Computed values

anatase TiO2 supercell of 8 formula units with 2 La and 1 W substituting for Ti, lowest-energy config. found, stress σ = 0, s.g. P1, ideal anatase axes a ≤ b by DFT (PBEsol) (remark: not checked against measurements; the anatase cell is probably only metastable; the anatase cell is partly reconstructed) → maximum angular distortion of the unit cell from 90° 11.4 deg
clean MgO(100), ordered monolayer of the carboxylic acid C13H26O2 (R-COOH → RCOO* + H*, R = dodecyl, H* on a surface anion), Γ = 3.79 molecules nm⁻², 1/cell by r2SCAN+rVV10 on rev-vdW-DF2 geometries (remark: not checked against measurements) → SAM formation energy per molecule vs the unfunctionalized surface and gas-phase precursor (negative if exothermic) -2.51 eV
monoclinic zirconium(IV) oxide, (v(O)–Sc(Zr)) defect complex, charge +2, spin 1/2, on the O site with 3 Zr at a mean 2.09 Å, about C1 symmetry, nucleus: Zr with 7 O at 2.04 to 2.28 Å, 4.66 Å from the atom with the most spin by DD-PBE0 on HSE06 geometries → quadrupolar coupling constant of ⁹¹Zr -25.3 MHz, spin density integrated over the atom's Voronoi cell 0.002 electrons
adsorbed Sn monomer on the p(2×2) buckled-dimer phase of clean Si(100) by transition-state theory on HSE06//r2SCAN+rVV10 with r2SCAN+rVV10's prefactor (remark: the same calculation in r2SCAN+rVV10 missed its lab check on barriers; assumes that the spin changes freely along the path) → Γ_hop per path in the easiest direction at 25 °C 4e+06 s⁻¹, Γ_hop per path in the easiest direction at 100 °C 5.8e+07 s⁻¹, Γ_hop per path in the easiest direction at 250 °C 1.2e+09 s⁻¹, Γ_hop per path in the easiest direction at 400 °C 6.6e+09 s⁻¹
zirconium disilicide in No. 63, Zn(Zr), Δμi ≤ 0 and vacancy E_f ≥ 0 as the only bounds on the rich limits, no limits from other compounds by optB86b-vdW on r2SCAN geometries (remark: not checked against measurements) → defect formation energy of dissolved Zn, Zr-rich chemical potentials, bulk Zn reference 4.09 eV, defect formation energy of dissolved Zn, Si-rich chemical potentials, bulk Zn reference 2.08 eV
Ca-doped InAs (F-43m, 6.25% of In sites substituted, 1.1×10²¹ cm⁻³), ordered array of charge-neutral dopants, undoped lattice constants from r2SCAN+rVV10 by r2SCAN meta-GGA (remark: not checked against measurements) → mean lattice strain Δa/a on cell relaxation 0.479 %, Δa/a per unit doping concentration 4.31 Å3, calculated strain-induced band-gap shift (dopant lattice strain only) -0.079 eV
zinc-blende GaAs in F-43m, C on As's site next to Ga on As's site, charge 0, spin 1/2, about Cs symmetry, nucleus: As with 4 Ga at 2.45 to 2.47 Å, 4.02 Å from the atom with the most spin, mean of 2 alike by DD-PBE0 on HSE06 geometries (remark: probably depends on the cell's size; the isotropic part lacks core polarization) → isotropic hyperfine coupling to arsenic-75 26.0 MHz, ⁷⁵As anisotropic HFCC (A∥ − A_iso)/2 23.2 MHz
the reaction Ru(Me-amd)2(CO)2(g) + 4 HCOOH(g) → Ru(s) + 4 HCN(g) + 10 CO(g) + 11 H2(g), Me-amd: N,N'-dimethylacetamidinate by rev-vdW-DF2 (remark: this method missed its lab check, putting depositions too far uphill) → Gibbs reaction energy at 300 °C, all gases at 1 bar each 0.28 eV
amorphous GaZnO_x (Ga/Zn = 1/5), Zn atom (bonded to 4 O; 3.60 Å from the defect) at interstitial H (charge -1; as a hydroxyl; nearest metals Zn at 2.2 Å, Zn at 2.3 Å, Zn at 2.3 Å, Zn at 2.4 Å and Zn at 2.5 Å) by r2SCAN meta-GGA (remark: not checked against measurements; a learned potential made the glass; it may ionize in a larger cell; metals trap two of the electrons, and in HSE06 such forms are almost never as stable as charge +1; without the cell's charged background, about 0.2 eV higher per unit of positive charge; with the core hole its sign may differ) → initial-state chemical shift of the Zn 1s binding energy from its mean in the defect-free film 0.54 eV, initial-state Zn 1s core-level binding energy shift relative to the same atom in the defect-free structure 0.04 eV
alpha-aluminum(III) oxide, (Zr(Al)–Ge(Al)) defect complex, charge +1, spin 1/2, about C3 symmetry, nucleus: Al with 6 O at 1.82 to 2.06 Å, 2.92 Å from the atom with the most spin, mean of 3 alike by r2SCAN on HSE06 geometries (remark: this charge is never the stable one; the isotropic part lacks core polarization) → a_iso(²⁷Al) -4.21 MHz, ²⁷Al anisotropic hyperfine constant b (A∥ = a + 2b) 0.48 MHz
zircon-type ZrSiO4, (N(O)–N(O)) defect complex, charge -1, spin 1/2, about C1 symmetry, nucleus: O with 1 Si at 1.63 Å and 2 Zr at 2.13 to 2.26 Å, 2.81 Å from the atom with the most spin by HSE06 hybrid DFT (remark: this charge is never the stable one) → principal component of A(¹⁷O) with the smallest absolute value -0.64 MHz, ¹⁷O A-tensor eigenvalue of intermediate magnitude -0.74 MHz, ¹⁷O principal hyperfine coupling constant (largest in magnitude) -8.94 MHz, core-polarization contribution to the ¹⁷O isotropic hyperfine coupling constant 2.02 MHz
amorphous GaZnO_x (Ga/Zn = 2/1), Zn atom (neighbours O at 1.85, 1.93, 2.05 and 2.09 Å; nearest metal Ga at 2.68 Å), undefected host, quenched structure no. 8 by r2SCAN meta-GGA (remark: not checked against measurements; a learned potential made the glass) → initial-state chemical shift of the Zn 1s binding energy from its mean in the defect-free film -0.16 eV